| formula | case | method | remark | result |
|---|---|---|---|---|
| bare C54-TiSi2(001) | surface Si atom (bonded to 2 Si and 3 Ti, and to O of the adsorbate; 0.1 Å below the adsorbate-free surface's top heavy atom) beside reacted H2O2 (split into OH (on Ti) and OH (on Si and Ti)), coverage 0.64 per nm² | r2SCAN+rVV10 | the thin slab distorts; the surface is metastable, as it has a lower form; other products may be lower | minimum Si–Si bond length 2.44 Å; largest bond length d(Si–Si) 2.51 Å; smallest bond length d(Si–Ti) 2.52 Å; longest Si–Ti bond length 2.83 Å; interatomic distance of the Si-O bond (substrate to adsorbate) 1.73 Å |
| a-SiO2 with a surface OH coverage of 4.1 per nm² | reaction O-H* + Ru(cymene)(chd) → O-Ru(chd)(cymene·H)* (Ru(cymene)(chd) = (1,3-cyclohexadiene)(p-cymene)ruthenium), 1.45 nm² cell | r2SCAN+rVV10 | this method missed its lab check on barriers; a lower path may exist; one patch of a glass that a learned potential made; the reference surface relaxed to a lower form; the slab has a lower form | apparent barrier (transition state vs. separated reactants) 0.29 eV |
| HCl on am-HfO2 with a surface OH concentration of 6.7×10¹⁴ cm⁻² | coverage 0.84 per nm², intact | r2SCAN+rVV10 | not checked against measurements; one small patch, and a learned potential made the glass; at best metastable, as a reacted form is lower in r2SCAN+rVV10 | adsorption energy, negative when adsorption is favourable -0.58 eV |
| glassy InGaZnO4 | Zn atom (bonded to 4 O; 3.65 Å from the defect) at an O vacancy (charge 0; the missing O was bonded to 1 Ga and 2 Zn; nearest metals Zn at 1.6 Å, Ga at 1.7 Å, Zn at 1.8 Å, Zn at 2.7 Å and Zn at 3.3 Å) | DFT-r2SCAN | not checked against measurements; a learned potential made the glass; with the core hole its sign may differ | initial-state contribution to the Zn 1s binding energy shift from the average over Zn atoms in the defect-free film 0.27 eV; ΔEB(Zn 1s, initial state) with respect to the same site in the defect-free cell 0.01 eV |
| (2×2)-O/Ru(0001) (0.25 ML, hcp hollow) | O atom (bonded to O, and to Ru of the surface) of intact adsorbed O2, coverage 0.99 per nm² | RPBE ΔSCF on r2SCAN+rVV10 geometries | at best metastable, as a reacted form is lower | O 1s binding energy (referenced to the Fermi level, calibrated to one measured line) 530.44 eV |
| amorphous In-Ga-O with In:Ga = 1:5 | O atom (bonded to 1 In and 2 Ga at 1.83 to 2.14 Å), defect-free, quenched sample 2 | HSE06 on r2SCAN geometries | such values missed their lab check; a learned potential made the glass | C_Q(¹⁷O) 5.90 MHz |
| Cu2O(100) with 5.6 bridging OH per nm² (a model of copper's native oxide) | reaction O-H* + WCl5 → O-WCl4* + HCl, 1.43 nm² cell | rev-vdW-DF2//r2SCAN+rVV10 | r2SCAN+rVV10 missed its lab check on barriers; a lower, reacted state exists; an electron probably moves on adsorption; includes a rearrangement of the surface | Ea from the adsorbed state 0.39 eV |
| 180° domain wall on (010) in polar orthorhombic (Pca21) Hf0.625Zr0.375O2 | with the tetragonal pattern reversed and the polar layers in register, which is locally Pbca, one random arrangement of 168 sites | PBEsol on r2SCAN+rVV10 geometries | not checked against measurements | DW energy -24 mJ/m²; mean barrier for the wall to move one step, held flat (with oxygen crossing the cation plane) 241 mJ/m² |
| a single Mo adatom on Ta(110) with Zr in a quarter of its top layer | - | r2SCAN+rVV10 | the slab's magnetism may be an artefact; the added element's arrangement is assumed | nearest-neighbor Ta distance at the lowest-energy site 2.49 Å; vertical adatom height in the most favourable adsorption site, referenced to the clean surface's outermost atom 1.40 Å; Bader charge at the lowest-energy site -0.66 e; absolute value of the Hirshfeld-projected spin moment on the adatom, most stable site 0.00 μ_B |
| free-standing (111) slab of polar orthorhombic (Pca21) Hf0.5Zr0.5O2 with 3 cation layers | polar axis c, Hf and Zr in alternate planes, in-plane lattice relaxed, with areas as cut, bare | LDA on r2SCAN+rVV10 geometries | not checked against measurements; includes the effect of the field from its faces' net charge | surface excess energy per unit area relative to the parent crystal, averaged over both sides 1.399 J m⁻²; total energy relative to the bulk m-phase (P21/c) 704.0 meV per cation |
| Hf(OEt)4 adsorbed on TiN(111), with a full layer of O in the places of the next N | coverage 0.68 per nm², intact | vdW-DF2 | not checked against measurements; an idealized termination; counts from the monomer, though the vapour can be largely dimers; at best metastable, as a reacted form is lower in r2SCAN+rVV10; a bond of the surface opens | adsorption energy, negative when adsorption is favourable -2.25 eV |
| silicon nitride wet-etch step in which aqueous HF with H3PO4 breaks the Si-N bond of the model cluster Si(NH2)3-N(SiH3)2 | 3 further explicit waters, etchant at 1 mol/L, its parts already together, associative path | ωB97M-V/SMD//B3LYP-D4 | this method missed its lab check | TS4 Gibbs energy ΔG referenced to the separate reactants at 25 °C (transfer of hydrogen) -79.7 kJ/mol; Gibbs free energy change from the separated reactants to the fourth intermediate (an adduct) at 25 °C -83.7 kJ/mol; G(TS5, Si–N cleavage) − G(separated reactants) at 25 °C -66.9 kJ/mol; ΔG of the product complex vs. separated reactants (25 °C) -125.9 kJ/mol |